{"compound": "amorphous SiO₂ surface with an OH density of 4.1 nm⁻²", "system": "bis(ethylcyclopentadienyl)ruthenium adsorbed on a full inhibitor layer of butyltrihydroxysilane (bound by Si(nBu)(OH)3 + H* → SiC4H11O2* + H2O; 2.8 per nm²), less one molecule per cell,, 1.45 nm² cell", "method": "rev-vdW-DF2//r²SCAN+rVV10", "remark": "not checked against measurements; one patch of a glass that a learned potential made; the slab has a lower form", "energy of molecular adsorption, with negative values meaning bound [eV]": -0.98}
{"compound": "bare (110) face of tungsten", "system": "tris(tert-butoxy)(hydroxy)silane adsorbed, 1.13 nm² cell", "method": "rev-vdW-DF2//r²SCAN+rVV10", "remark": "this method missed its lab check on desorption; crowded by its periodic images; the adsorbed molecule has a nearly broken bond", "energy of molecular adsorption, with negative values meaning bound [eV]": -1.57}
{"compound": "β-Si₃N₄(0001) surface terminated with 6.0 OH nm⁻² and 6.0 NH nm⁻²", "system": "MoO2Cl2 adsorbed on a full inhibitor layer of bis(dimethylamino)dimethylsilane (bound by SiMe2(NMe2)2 + H* → SiC4H12N* + C2H7N; 2.0 per nm²), less one molecule per cell,, 1.50 nm² cell", "method": "r²SCAN+rVV10", "remark": "not checked against measurements; the slab has a lower form", "energy of molecular adsorption, with negative values meaning bound [eV]": -0.93}
{"compound": "bare (0001) face of ruthenium", "system": "dicarbonyl(cyclopentadienyl)cobalt adsorbed on a full inhibitor layer of acetylacetone (enol) (bound by Hacac → C5H7O2* + ½ H2; 2.5 per nm²), 1.57 nm² cell", "method": "optB88-vdW//r²SCAN+rVV10", "remark": "not checked against measurements; it binds more strongly between the inhibitors", "energy of molecular adsorption, with negative values meaning bound [eV]": -0.83}
{"compound": "bare (111) face of copper", "system": "octylphosphonic acid adsorbed, 1.48 nm² cell", "method": "rev-vdW-DF2//r²SCAN+rVV10", "remark": "this method missed its lab check on desorption; crowded by its periodic images", "energy of molecular adsorption, with negative values meaning bound [eV]": -1.43}
{"compound": "amorphous Al₂O₃ surface with an OH density of 7.2 nm⁻²", "system": "WF6 adsorbed on a full inhibitor layer of aniline (bound by aniline + OH* → C6H6N* + H2O; 4.5 per nm²), 1.11 nm² cell", "method": "optB88-vdW//r²SCAN+rVV10", "remark": "not checked against measurements; one patch of a glass that a learned potential made; the slab has a lower form", "energy of molecular adsorption, with negative values meaning bound [eV]": -0.42}
{"compound": "amorphous HfO₂ surface with an OH density of 6.7 nm⁻²", "system": "HfCl4 adsorbed on a full inhibitor layer of bis(dimethylamino)dimethylsilane (bound by SiMe2(NMe2)2 + H* → SiC4H12N* + C2H7N; 1.7 per nm²), 1.19 nm² cell", "method": "HSE06-D3(BJ)//r²SCAN+rVV10", "remark": "not checked against measurements; includes a rearrangement of the surface; one patch of a glass that a learned potential made", "energy of molecular adsorption, with negative values meaning bound [eV]": -2.45}
{"compound": "bare (110) face of molybdenum", "system": "Mo(CO)6 adsorbed on a full inhibitor layer of 1-hexyne (bound by BuCCH → C6H9* + ½ H2; 5.9 per nm²), less one molecule per cell,, 1.54 nm² cell", "method": "optB88-vdW//r²SCAN+rVV10", "remark": "not checked against measurements", "energy of molecular adsorption, with negative values meaning bound [eV]": -0.60}